Calculated properties

Q: What does r2SCAN+D3(BJ) give for rhombohedral S in R-3 (-1.5% biaxial strain in the (11-20) plane)?
A: The theoretical Eg (direct) is 2.235 eV.

When unstrained AgCd2GaS4 (orthorhombic, Pmn21) is measured, the optical gap is 2.15 eV (300 K).
Q: What does TASK give for wurtz-stannite AgCd2GaS4 (-2.4% uniaxial strain along [001])?
A: The theoretical Eg (direct) is 2.580 eV.

Q: What does HSEsol give for Pb3AsO4F3 in P1?
A: The theoretical Eg (direct) is 4.911 eV.

Task: estimate the r²SCAN result for Ga5Al3P8 in Amm2 (-2% uniaxial strain along [001]).
Answer: theoretical Eg (direct) 1.691 eV

Q: What does rVV10 give for C10H12N2O4 in P-1?
A: The theoretical Eg (direct) is 4.038 eV.

Task: estimate the vdW-DF-cx result for Ba2Pb4HfO8 in I4/mmm (at 9 GPa).
Answer: theoretical Eg (direct) 0.948 eV

Task: estimate the PBE0 result for ZnAs2Te in R3m.
Answer: theoretical Eg (direct) 1.816 eV

Q: What does DD-PBE0 give for AlBN2 in P3m1?
A: The theoretical Eg (direct) is 6.810 eV.

Task: estimate the MVS result for Sn2Pb2SeTe3 in P3m1.
Answer: theoretical Eg (direct) 0.939 eV

Task: estimate the DD-r2SCANH result for LaTaO4 in Pbca (-1.2% biaxial strain in the (001) plane).
Answer: theoretical Eg (direct) 4.932 eV

Q: What does GW (G₀W₀@HSE06) give for AsF3 in Ama2?
A: The theoretical Eg (direct) is 9.944 eV and the median photon energy of the optical transitions is 14.29 eV.

Q: What does TASK give for CdZn2SeTe2 in P3m1 (-0.75% uniaxial strain along [11-20])?
A: The theoretical Eg (direct) is 1.350 eV.

Q: What does r2SCAN0 give for AgLiCdSiS4 in I-4?
A: The theoretical Eg (direct) is 4.123 eV.

Q: What does HSE06+D3(BJ) give for C16H10O4S10 in P-1?
A: The theoretical Eg (direct) is 1.502 eV.

Q: What does HSE give for InGa5AsSb5 in P3m1 (-1.2% uniaxial strain along [0001])?
A: The theoretical Eg (direct) is 0.600 eV.

Task: estimate the PBE0 result for CdBeSeTe in R3m.
Answer: theoretical Eg (direct) 1.934 eV